{"compound": "MnIn₂SnO₆", "space_group": "#146", "system": "temp. 300 K", "method": "r²SCAN+U", "frequency below which phonons contribute 50% of κ_L [cm^-1]": 59, "frequency below which phonons contribute 90% of κ_L [cm^-1]": 145}
{"compound": "CaAsP", "space_group": "#5", "system": "temp. 600 K", "method": "r2SCAN meta-GGA", "frequency below which phonons contribute 50% of κ_L [cm^-1]": 60, "frequency below which phonons contribute 90% of κ_L [cm^-1]": 125}
{"compound": "Cu₂CdO₄", "space_group": "#88", "system": "temp. 300 K", "method": "r2SCAN meta-GGA", "frequency below which phonons contribute 50% of κ_L [cm^-1]": 63, "frequency below which phonons contribute 90% of κ_L [cm^-1]": 168}
{"compound": "GdMoN₃", "space_group": "#15", "system": "temp. 300 K", "method": "r2SCAN meta-GGA", "frequency below which phonons contribute 50% of κ_L [cm^-1]": 48, "frequency below which phonons contribute 90% of κ_L [cm^-1]": 155}
{"compound": "LaAsO4", "space_group": "I41/a", "system": "at 300 K", "method": "r2SCAN meta-GGA", "frequency below which phonons contribute 50% of κ_L [cm^-1]": 69, "frequency below which phonons contribute 90% of κ_L [cm^-1]": 186}
{"compound": "patronite vanadium tetrasulfide", "system": "temp. 600 K", "method": "r²SCAN+rVV10", "frequency below which phonons contribute 50% of κ_L [cm^-1]": 60, "frequency below which phonons contribute 90% of κ_L [cm^-1]": 138}
{"compound": "Ba3Sc2O5S", "space_group": "P4/mmm", "system": "at 300 K", "method": "r2SCAN meta-GGA", "frequency below which phonons contribute 50% of κ_L [cm^-1]": 76, "frequency below which phonons contribute 90% of κ_L [cm^-1]": 336}
{"compound": "SrLaGaO4", "space_group": "I4mm", "system": "at 300 K", "method": "r2SCAN meta-GGA", "frequency below which phonons contribute 50% of κ_L [cm^-1]": 55, "frequency below which phonons contribute 90% of κ_L [cm^-1]": 330}
{"compound": "delafossite SmCuO₂", "system": "temp. 600 K", "method": "r2SCAN meta-GGA", "frequency below which phonons contribute 50% of κ_L [cm^-1]": 42, "frequency below which phonons contribute 90% of κ_L [cm^-1]": 145}
{"compound": "Mg₁₄NiMnO₁₆", "space_group": "#47", "system": "temp. 300 K", "method": "r²SCAN+U", "frequency below which phonons contribute 50% of κ_L [cm^-1]": 93, "frequency below which phonons contribute 90% of κ_L [cm^-1]": 307}
{"compound": "CaMnSbO₆", "space_group": "#163", "system": "temp. 600 K", "method": "r²SCAN+U", "frequency below which phonons contribute 50% of κ_L [cm^-1]": 66, "frequency below which phonons contribute 90% of κ_L [cm^-1]": 152}
{"compound": "Rb2Tl2PdO6", "space_group": "C2/m", "system": "at 600 K", "method": "r2SCAN meta-GGA", "frequency below which phonons contribute 50% of κ_L [cm^-1]": 43, "frequency below which phonons contribute 90% of κ_L [cm^-1]": 148}
{"compound": "OsSbS", "space_group": "P21/c", "system": "at 300 K", "method": "r2SCAN meta-GGA", "frequency below which phonons contribute 50% of κ_L [cm^-1]": 74, "frequency below which phonons contribute 90% of κ_L [cm^-1]": 135}
{"compound": "Ba₂ScGaS₅", "space_group": "#36", "system": "temp. 600 K", "method": "r²SCAN+rVV10", "frequency below which phonons contribute 50% of κ_L [cm^-1]": 42, "frequency below which phonons contribute 90% of κ_L [cm^-1]": 138}
{"compound": "palladium sulfate", "space_group": "#84", "system": "temp. 600 K", "method": "r2SCAN meta-GGA", "frequency below which phonons contribute 50% of κ_L [cm^-1]": 69, "frequency below which phonons contribute 90% of κ_L [cm^-1]": 167}
{"compound": "tetragonal Nb₄N₃", "system": "temp. 300 K", "method": "r2SCAN meta-GGA", "frequency below which phonons contribute 50% of κ_L [cm^-1]": 152, "frequency below which phonons contribute 90% of κ_L [cm^-1]": 520}
{"compound": "cobalt pyroborate", "space_group": "#2", "system": "temp. 600 K", "method": "r²SCAN+U", "frequency below which phonons contribute 50% of κ_L [cm^-1]": 70, "frequency below which phonons contribute 90% of κ_L [cm^-1]": 215}
{"compound": "Fe-langasite Sr₃Fe₃SbSi₂O₁₄", "system": "temp. 300 K", "method": "r²SCAN+U", "frequency below which phonons contribute 50% of κ_L [cm^-1]": 77, "frequency below which phonons contribute 90% of κ_L [cm^-1]": 333}
{"compound": "strontium orthogermanate", "space_group": "#33", "system": "temp. 300 K", "method": "r2SCAN meta-GGA", "frequency below which phonons contribute 50% of κ_L [cm^-1]": 43, "frequency below which phonons contribute 90% of κ_L [cm^-1]": 115}
{"compound": "MgZnSi2As4", "space_group": "I-4", "system": "at 300 K", "method": "r2SCAN meta-GGA", "frequency below which phonons contribute 50% of κ_L [cm^-1]": 47, "frequency below which phonons contribute 90% of κ_L [cm^-1]": 113}
{"compound": "Ni(VO)₂(PO₄)₂", "space_group": "#14", "system": "temp. 600 K", "method": "r²SCAN+U", "frequency below which phonons contribute 50% of κ_L [cm^-1]": 71, "frequency below which phonons contribute 90% of κ_L [cm^-1]": 337}
{"compound": "BaIn2Si3O10", "space_group": "P21/m", "system": "at 600 K", "method": "r2SCAN meta-GGA", "frequency below which phonons contribute 50% of κ_L [cm^-1]": 53, "frequency below which phonons contribute 90% of κ_L [cm^-1]": 233}
{"compound": "Pd₂B", "space_group": "#58", "system": "temp. 600 K", "method": "r2SCAN meta-GGA", "frequency below which phonons contribute 50% of κ_L [cm^-1]": 71, "frequency below which phonons contribute 90% of κ_L [cm^-1]": 171}
{"compound": "BaMgZnS3", "space_group": "Cmcm", "system": "at 300 K", "method": "r2SCAN meta-GGA", "frequency below which phonons contribute 50% of κ_L [cm^-1]": 59, "frequency below which phonons contribute 90% of κ_L [cm^-1]": 174}
{"compound": "LaCrOS₂", "space_group": "#62", "system": "temp. 300 K", "method": "r2SCAN meta-GGA", "frequency below which phonons contribute 50% of κ_L [cm^-1]": 63, "frequency below which phonons contribute 90% of κ_L [cm^-1]": 201}
{"compound": "scandium(III) sulfide", "space_group": "#62", "system": "temp. 300 K", "method": "r2SCAN meta-GGA", "frequency below which phonons contribute 50% of κ_L [cm^-1]": 69, "frequency below which phonons contribute 90% of κ_L [cm^-1]": 277}
{"compound": "lithium calcium germanate", "space_group": "#121", "system": "temp. 300 K", "method": "r2SCAN meta-GGA", "frequency below which phonons contribute 50% of κ_L [cm^-1]": 103, "frequency below which phonons contribute 90% of κ_L [cm^-1]": 283}
{"compound": "antifluorite potassium telluride", "system": "temp. 300 K", "method": "r²SCAN+rVV10", "frequency below which phonons contribute 50% of κ_L [cm^-1]": 34, "frequency below which phonons contribute 90% of κ_L [cm^-1]": 98}
{"compound": "YPdAs", "space_group": "#62", "system": "temp. 600 K", "method": "r2SCAN meta-GGA", "frequency below which phonons contribute 50% of κ_L [cm^-1]": 42, "frequency below which phonons contribute 90% of κ_L [cm^-1]": 139}
{"compound": "alpha-copper(II) orthovanadate", "system": "temp. 600 K", "method": "r2SCAN meta-GGA", "frequency below which phonons contribute 50% of κ_L [cm^-1]": 83, "frequency below which phonons contribute 90% of κ_L [cm^-1]": 285}
{"compound": "inverse trirutile Cr2WO6", "space_group": "P42/mnm", "system": "at 600 K", "method": "r²SCAN+U", "frequency below which phonons contribute 50% of κ_L [cm^-1]": 80, "frequency below which phonons contribute 90% of κ_L [cm^-1]": 253}
{"compound": "9R-cesium nickel fluoride", "system": "temp. 300 K", "method": "r²SCAN+U", "frequency below which phonons contribute 50% of κ_L [cm^-1]": 40, "frequency below which phonons contribute 90% of κ_L [cm^-1]": 155}